Q: What does HSE06 give for a pair made of a missing O atom and a N-on-O substitution (V_O–N_O) in monoclinic HfO2 in P2_1/c, no. 14 (in the lowest-lying minimum on its diffusion path) (remark: a rival form or path lies close; not checked against measurements)?
A: The Ω_rel for q = +1 with E_F at the valence-band maximum is 0.5 Å^3 and the relaxation volume (charge state +1, electron reservoir at the CBM) is 0.6 Å^3.

Q: What does HSE06 on r²SCAN geometries give for an O atom (bonded to 2 In and 2 Ga; 3.54 Å from the defect) at interstitial H (charge -1; as a hydroxyl; nearest metals Ga at 2.5 Å, Ga at 2.7 Å, In at 2.7 Å, Zn at 2.7 Å and Ga at 2.8 Å) in glassy InGaZnO4 (remark: such values missed their lab check; a learned potential made the glass; it may ionize in a larger cell; metals trap two of the electrons, and in HSE06 such forms are almost never as stable as charge +1; includes a lasting rearrangement of the glass)?
A: The ¹⁷O QCC (C_Q) is 2.90 MHz.

Task: estimate the r²SCAN with semicore states result for an O atom (bonded to 2 In and 1 Zn at 1.88 to 2.09 Å) in amorphous In-Ga-Zn oxide (In:Ga:Zn = 2:1:1) (defect-free, quenched sample 7) (remark: such values missed their lab check; a learned potential made the glass).
Answer: ¹⁷O QCC (C_Q) 3.58 MHz

Q: What does r²SCAN-D4/SMD//B3LYP-D4 with no outer waters give for the reaction [Zn(NH3)5]²⁺ + NH3 ⇌ [Zn(NH3)6]²⁺ in aqueous solution (remark: the same calculation in ωB97M-V/SMD missed its lab check; the method's mean absolute error on like measurements is 8.8 log units)?
A: The decadic logarithm of the complexation constant at 25 °C is -1.1.

Q: What does RPBE on rescaled rev-vdW-DF2 geometries give for Zn in place of one Mo atom in the top plane of the Mo(111) surface (remark: the same calculation in rev-vdW-DF2 missed its lab check on pure metals)?
A: The substitution energy of Zn for Mo relative to bulk Zn and bulk Mo is -0.75 eV and the seg. energy (ref. like site at depth 5.2 Å, negative favors this site) is -1.71 eV.

Q: What does r²SCAN+rVV10 give for Hf0.5Zr0.5O2 with the monoclinic P21/c structure, La acceptors on 6.25% of the cation sublattice, O-site vacancies (1.56%) providing charge compensation (zero stress, one Hf15Zr15La2O63 special quasirandom structure (SQS))?
A: The mean strain-clamped static permittivity, electronic plus ionic is 19.3, the lowest principal clamped static permittivity ε^S is 16.0, the intermediate principal low-frequency dielectric constant at constant strain, ionic plus electronic is 20.3 and the highest principal static relative permittivity at constant strain is 21.5.

Q: What does RPBE give for N segregated at the Σ9 (221)[1-10] symmetric tilt grain boundary in fcc Cu (solute coverage of one atom per 0.77 nm²) (remark: only its sign in r2SCAN was checked against measurements)?
A: The Rice-Wang change in work of separation per solute atom, solute at its most stable site on either fracture surface (negative if embrittling) is -0.39 eV.

Q: What does HSE06 give for a missing As atom (V_As) in zinc-blende AlAs (lowest-energy structure taken separately for each charge) (remark: it may have changed its form; not checked against measurements)?
A: The Fermi level above E_V at which the stable charge state changes between +1 and -1, for the lowest-energy defect orientation at -1% strain under uniaxial stress along [110] is 1.169 eV.

Task: estimate the r²SCAN with a full core hole result for an O atom (of a hydroxyl; neighbours In at 2.16 Å (which has 6 O), In at 2.31 Å (6 O); H at 0.969 Å; 0.97 Å from the defect) at interstitial H (charge +1; as a hydroxyl; nearest metals In at 2.6 Å, In at 2.7 Å, Zn at 2.7 Å, Zn at 2.8 Å and Zn at 3.0 Å) in amorphous In-Ga-Zn oxide (In:Ga:Zn = 2:1:2) (1 eV broadening, energy scale calibrated to ZnO's measured peak) (remark: not checked against measurements; a learned potential made the glass).
Answer: O K-edge absorption cross section at the 1st of 3 peaks 1.48 Mb, absolute height of the 2nd of 3 peaks in the oxygen K-edge absorption spectrum 0.79 Mb and σ_abs at the 3rd of 3 O K-edge peaks 0.63 Mb

Task: estimate the a collision-limit estimate on PBE0-D3(BJ) result for the gas-phase reaction Hf(NMe2)3(OSiH3) → Hf(NMe2)3 + OSiH3 (remark: not checked against measurements).
Answer: upper-bound log10 k(p→∞) at 200 °C, with k in s⁻¹ -43.9, upper-bound log10 k(p→∞) at 300 °C, with k in s⁻¹ -32.9 and upper-bound log10 k(p→∞) at 400 °C, with k in s⁻¹ -25.2

Task: estimate the LDA result for anatase-phase TiO2 ((001) film strained 50% of the way to the lattice of CaRuO3, space group I41/amd, the ideal anatase cell's axes a ≤ b) (remark: not checked against measurements).
Answer: cell parameter a 3.757 Å, lattice constant b 3.757 Å, cell length c 9.403 Å and volume per f.u. 33.18 Å^3

Task: estimate the harmonic transition-state theory on optB88-vdW//rev-vdW-DF2 result for the reaction HCOOH* → COOH* + H* on Rh(111) precovered with 6.0 CO per nm² (1.01 nm² cell) (remark: the same calculation in rev-vdW-DF2 missed its lab check on clean surfaces' barriers).
Answer: log₁₀ of the forward rate constant k_f (s⁻¹) at 200 °C 6.2, log₁₀ of the forward rate constant k_f (s⁻¹) at 300 °C 7.1, log₁₀ of the forward rate constant k_f (s⁻¹) at 400 °C 7.8 and base-10 logarithm of the per-site reverse rate constant in s⁻¹ at 300 °C and unit coverages 4.5

Q: What does PBE0-D3(BJ) on r²SCAN+rVV10 geometries give for the reaction Si-Si + HF → Si-F + H-Si of one molecule with one Si-Si bond in Si40C44H60 model of a-SiC:H at 42 at% H (one representative bond, r = 2.4 Å, attacked atom Si (neighbors H ×1, C ×1, Si ×2), leaving atom Si (neighbors C ×3, Si ×1, angles to the bond 89°/111°/119°)) (remark: the same calculation in r2SCAN+rVV10 missed its lab check on reaction energies; the glass is a bond-switching model)?
A: The reaction energy ΔE referenced to the isolated molecule and the bare glass, negative if favorable is -0.25 eV.

Q: What does rev-vdW-DF2 give for c-CH(SiI)CHCHCHCH on CoSi(100) with mixed Co/Si termination (remark: this method missed its lab check)?
A: The formation energy (gas-phase reference states: HI, SiH4, CH4, H2) is 2.56 eV.

Q: What does rev-vdW-DF2 give for V5P3 in P63/mcm?
A: The volume per atom is 12.4 Å³ per atom.

Task: estimate the LDA result for a 3-layer stack of GaS in AbbA CaaC AccA stacking (stacking notation starts at the bottom, capitals mark anions) (remark: not checked against measurements).
Answer: valence-band maximum (VBM) vs. vacuum above the slab -5.897 eV and CBM vs. vacuum (top surface) -4.172 eV

Task: estimate the HSE06 on r²SCAN geometries result for one additional Na atom in an amorphous SiO2 network carrying one OH group per six Si atoms (E_F = E_g/2 above the VBM) (remark: not checked against measurements; the glass is a bond-switching model).
Answer: energetically favoured charge state 1 e

Q: What does harmonic transition-state theory on optB88-vdW//rev-vdW-DF2 give for the reaction Sc(CH3NC(CH3)NCH2)* → Sc* + CH3NC(CH3)NCH2* on Al/Sc-terminated Al3Sc(111) precovered with 12.1 N per nm² (1.16 nm² of surface per periodic cell) (remark: the same calculation in rev-vdW-DF2 missed its lab check on clean surfaces' barriers; the surface itself rearranges; the layer rearranges into a higher form than its reference, and a lower one may exist; the layer has a lower arrangement that the search missed; counts from the reactant's rearranged layer; the top may be too high, as its layer is in a higher form than the reactant's; may include a further rebuilding of the surface; only an estimate, as no saddle converged)?
A: The base-10 logarithm of the per-site reverse rate constant in s⁻¹ at 300 °C and unit coverages is -3.9.

Q: What does r²SCAN give for hexagonal ZnO (P63mc) in which Zr substitutes for 1.39% of the Zn (dopant concentration 5.9×10²⁰ cm⁻³) (periodically repeated neutral dopants, lattice constants fixed at the undoped r2SCAN values, no SOC) (remark: not checked against measurements)?
A: The Fermi velocity relative to that of the undoped band, corrected for supercell zone folding is 0.99, the Bloch spectral weight of the unfolded band at the Fermi level E_F is 98 %, the proportion of the band's wavefunction weight on Zr sites at E = E_F is 0.5 % and the wavefunction weight of the undoped band on the replaced atom at k_F is 0.6 %.

Q: What does r²SCAN + Landauer transport give for the CsCl-type NiAl(110) / about 5 Å of melt-quenched TaN / CsCl-type NiAl(110) junction (energetically most favorable of 3 small supercell samples, bottom-to-top layer order, in-plane alignment with close-packed rows parallel) (remark: this method missed its lab check on sharp joins of pure metals; a learned potential made the glass; the film has reacted with the leads)?
A: The AR is 2.73 fΩ m², the mean reflection coefficient for electrons is 73.8 % and the specific Landauer conductance (per unit area) is 0.2706 ×10¹⁵ S/m².

Q: What does LAK give for NbNiTe5 in Cmcm, no. 63 (structure optimized with r2SCAN, axes chosen so that c > b > a) (remark: without dispersion, so weakly bound layers or chains may lie too far apart)?
A: The ballistic conductance per unit area across the (111) plane is 0.271 ×10¹⁵ S/m².

Q: What does optB88-vdW//rev-vdW-DF2 give for the reaction Pt(PF3)4(g) + SiH3CH3(g) → PtSi(s) + 4 PF3(g) + H2(g) + CH4(g) (remark: this method missed its lab check, putting depositions too far uphill)?
A: The electronic energy of reaction is 0.02 eV, the thermodynamic driving force as ΔG of reaction at 200 °C, each gas at 1 bar is -2.95 eV, the thermodynamic driving force as ΔG of reaction at 300 °C, each gas at 1 bar is -3.52 eV and the thermodynamic driving force as ΔG of reaction at 400 °C, each gas at 1 bar is -4.08 eV.

Task: estimate the RPBE-D3//r²SCAN+rVV10 result for ZnEt2 adsorbed on bare β-Si3N4(0001) (coverage 0.67 per nm², reacted: split into ZnC2H5 (on N and Si) and C2H5 (on Si), 1 Zn-C bond opened) (remark: not checked against measurements; the surface is metastable, as it has a lower form; other products may be lower).
Answer: reactive adsorption energy from the gas (negative if exothermic) -3.69 eV

Q: What does LAK on r²SCAN geometries give for an In atom (neighbours O at 2.14, 2.17, 2.19, 2.21, 2.22 and 2.35 Å; nearest metal Zn at 2.91 Å; 4.28 Å from the defect) at interstitial H (charge 0; as H on metal; nearest metals Zn at 1.7 Å, In at 2.1 Å, In at 2.4 Å, In at 3.0 Å and In at 3.3 Å) in amorphous In-Zn oxide (In:Zn = 1:1) (remark: a learned potential made the glass; the structure isn't a minimum in HSE06; the isotropic part lacks core polarization; this form is never the stable one in HSE06)?
A: The isotropic hyperfine interaction with the indium-115 nucleus is -49.4 MHz, the principal ¹¹⁵In hyperfine coupling constant of least magnitude is -46.2 MHz, the A_mid(¹¹⁵In) (hyperfine principal value of intermediate magnitude) is -50.8 MHz and the principal ¹¹⁵In hyperfine coupling constant of greatest magnitude is -51.3 MHz.